Calculated properties

Within r2SCAN meta-GGA, Sc₂SeSi (space group R3̄m) is found to have a N(EF) of 0.17 per eV per atom.

Within r2SCAN meta-GGA, GaS₂Sc (space group P6₃/mmc) is found to have a B/G ratio of 1.66, a P-wave velocity VP of 5.11 km s⁻¹, a transverse sound velocity of 2.96 km s⁻¹, an average speed of sound of 3.28 km s⁻¹, a characteristic Debye temperature Θ of 354 K and a minimum lattice thermal conductivity of 0.81 W/m·K.

La₃Mg₂Sn₄ (space group C2/m) was studied in r2SCAN meta-GGA, where its σ_abs/V for a small spherical nanoparticle in water at λ = 400–700 nm equals 12 μm²/μm³ and its σ_abs/V for a small spherical nanoparticle in water at λ = 700–1350 nm equals 4.9 μm²/μm³.

Within r2SCAN+rVV10, RbMnP (space group P4/nmm) is found to have a me* of 1.20 m0.

Cs3NpO2Cl4 (space group C2/c) was studied in r2SCAN+rVV10, where its modulus of rigidity equals 7.9 GPa, its Young's modulus (Y) equals 20.8 GPa, its negative ratio of transverse to axial strain equals 0.32, its crystallographic density Dx equals 4.29 g/cm^3, its bulk modulus equals 18.7 GPa and its universal anisotropic index equals 1.2.

B₄CaIr₆Y (space group Pmmm) was studied in r2SCAN meta-GGA, where its free-carrier plasma frequency equals 3.54 eV, its rms Fermi velocity ⟨v_F²⟩^(1/2) equals 5.08 ×10⁵ m/s, its electrical resistivity times electron MFP equals 22.8 ×10⁻¹⁶ Ω m², its lowest Drude plasma frequency equals 3.20 eV, its maximum plasma energy ħω_p equals 3.90 eV and its ρ × λ (best axis) equals 20.6 ×10⁻¹⁶ Ω m².

Within r2SCAN meta-GGA, Cs₂F₇Ta (space group C2/c) is found to have a computed minimum vertical gap between the valence and conduction bands of 6.17 eV and a computed Eg (with SOC) of 6.11 eV.

GaNi₅Pt₆ (space group Immm) was studied in r2SCAN meta-GGA, where its ⟨V_Bader⟩(Ni) equals 9.9 Å3, its ⟨V_Bader⟩(Pt) equals 16.7 Å3 and its ⟨V_Bader⟩(Ga) equals 10.1 Å3.

Within r2SCAN meta-GGA, AgInMg₂ (space group P4/mmm) is found to have a modulus of rigidity of 13.7 GPa, a Young's modulus (Y) of 37.8 GPa, a negative ratio of transverse to axial strain of 0.38, a crystallographic density Dx of 5.54 g/cm^3, a bulk modulus of 53.0 GPa and a universal anisotropic index of 8.3.

Na₄Se₄Th (space group C2/m) was studied in r2SCAN+rVV10, where its ⟨V_Bader⟩(Na) equals 10.4 Å3, its ⟨V_Bader⟩(Th) equals 22.2 Å3 and its ⟨V_Bader⟩(Se) equals 44.5 Å3.

Ag2InGaTe4 (space group I-4) was studied in r2SCAN+rVV10, where its average Ag Bader charge equals 0.14 e, its average In Bader charge equals 0.83 e, its average Ga Bader charge equals 0.72 e and its average Te Bader charge equals -0.46 e.

Cs2Cu3IrF12 (space group R-3m) was studied in r2SCAN+U, where its net magnetic moment μ equals 0.1 Bohr magnetons per atom.